Ge(111), with one H on each top Ge atom, etch step (*Ge)3Ge(CH3) + HCl(g) → (*Ge)2GeCl(CH3) + *GeH (HCl breaking the Ge-Ge back bond), 1.25 nm² cell by r2SCAN+rVV10 -> new Ge–Cl bond length in the product 2.22 angstrom, new Ge–H bond length in the product 1.53 angstrom